Task: estimate the HSE06 result for the (1 0 0) facet of Pd₈SnAs₂ in #2 (8.9 Å thick film) (remark: doubtful: it includes the strain energy of another functional's geometry).
Answer: surface formation energy 1.14 J m-2

Task: estimate the SevenNet-l3i5 (machine-learned potential) result for the (0 1 0) facet of BeGeN₂ in #33 (11.8 Å thick film).
Answer: surface formation energy 1.96 J m-2

Q: What does BEEF-vdW give for the (0 0 1) facet of Ti₃MoC₃ in #63 (8.6 Å thick film) (remark: doubtful: it includes the strain energy of another functional's geometry)?
A: The surface formation energy is 1.74 J m-2.

Task: estimate the HSE06 result for the (100) surface of CdZnS2 in P-4m2 (17.7 Å film).
Answer: surface formation energy 0.42 J m-2

Q: What does HSE06 give for the (112̄0) facet of SrCuBi in #194 (9.2 Å thick film) (remark: doubtful: it includes the strain energy of another functional's geometry)?
A: The surface formation energy is 0.70 J m-2.

Q: What does r²SCAN+D3(BJ)-ATM give for the (1 0 0) facet of ordered Cd₀.₈Hg₀.₂Te in #119 (6.9 Å thick film) (remark: doubtful: it includes the strain energy of another functional's geometry)?
A: The surface formation energy is 0.35 J m-2.

Task: estimate the HSE06 result for the (101̄0) facet of Ti₅Ta in #189 (13.0 Å thick film) (remark: doubtful: it includes the strain energy of another functional's geometry).
Answer: surface formation energy 1.98 J m-2

Q: What does r2SCAN give for the (100) surface of Au2Ag in Cmcm (4.1 Å film)?
A: The surface formation energy is 1.08 J m-2.